DFT results

HfZrNi4 in P-3m1
functional: PBEsol
atomic volume: 13.4 Å3/atom

HgZnSe2 in Cm, -1.5% uniaxial strain along [11-20]
functional: PBEsol
remark: doubtful: it relaxed to a cell whose proportions differ from the given one's by over 8%
atomic volume: 25.4 Å3/atom

Zr4S2Se5Te in P3m1
functional: r2SCAN+D3(BJ)
D(E) averaged from about 0.4 eV below to about 0.4 eV above E<sub>F</sub>: 0.199 states/eV per atom

Sr<sub>2</sub>Pd<sub>4</sub>As<sub>3</sub>Pb in P-4m2, -1.5% biaxial strain parallel to (110)
functional: PBEsol
calculated energy band gap: 0.00 eV

Mg<sub>2</sub>TaN<sub>3</sub> in C2/c, uniaxial strain ∥ [010]: +1.5%, transverse dimensions constant
functional: HSE06
average nearest-neighbor distance ⟨d<sub>NN</sub>⟩: 2.016 Å
minimum first-shell coordination distance d<sub>min</sub> of N: 1.923 Å
d<sub>max</sub> from N to its first coordination shell: 2.229 Å

SrTiF<sub>6</sub> in R-3m, lattice fixed to that of SrCrF<sub>6</sub>
functional: HSE06+BSE
ground-state direct-exciton binding energy: 2.865 eV
lowest dipole-allowed exciton energy: 4.565 eV
BSE refractive index at 589 nm: 1.678

B<sub>7</sub>As<sub>3</sub>Sb<sub>4</sub> in R3
functional: mTASK
harmonic average of the effective mass of holes over crystal directions: 0.182 m₀

ordered Sc<sub>0.5</sub>Ga<sub>0.5</sub>N in P3m1, at a pressure of 3 GPa
functional: mBJ
remark: doubtful
harmonic average of the effective mass of holes over crystal directions: 2.518 m₀

CrPtPd<sub>6</sub> in P4/mmm
functional: PET-OMat-S (machine-learned potential)
atomic volume: 15.1 Å3/atom

LaZnGa in P6<sub>3</sub>/mmc
functional: r2SCAN+D3(BJ)
atomic volume: 23.0 Å3/atom

BaPdF5 in Immm, +1% biaxial strain in the (001) plane, other dimensions held
functional: PBEsol
D(E) averaged from about 0.2 eV below to about 0.2 eV above E<sub>F</sub>: 0.089 states/eV per atom
ΔE vs. the undeformed cell: 1.744 meV per atom
mean in-plane stress σ<sub>∥</sub> (positive = tensile): 1.549 GPa

InAl2As3 in Cm, Imm2 order
functional: mBJ
photon energy at which the absorption coefficient reaches 10 μm⁻¹: 2.833 eV
reflectance at 589 nm: 29.65 %
refractive index n (λ = 589 nm): 3.391
extinction coefficient k at 589 nm: 0.041
refractive index n (λ = 193 nm): 1.417
extinction coefficient k at 193 nm: 2.612

Nb<sub>3</sub>MoN<sub>4</sub> in P-6m2, +1.5% biaxial strain parallel to (0001)
functional: rSCAN
atomic volume: 10.7 Å3/atom

Fe<sub>3</sub>In<sub>4</sub> in C2/m, at a pressure of 12 GPa
functional: PBEsol+DMFT
calculated energy band gap: 0.00 eV

monoclinic benzene (C<sub>6</sub>H<sub>6</sub>), at a pressure of 1.5 GPa
functional: HSE06+D3
calculated min. direct gap: 5.294 eV

W<sub>2</sub>Mo<sub>2</sub>SeTe<sub>7</sub> in P3m1, -1% axial strain in the [1-100] direction
functional: LDA
electron band mass: 0.79 m₀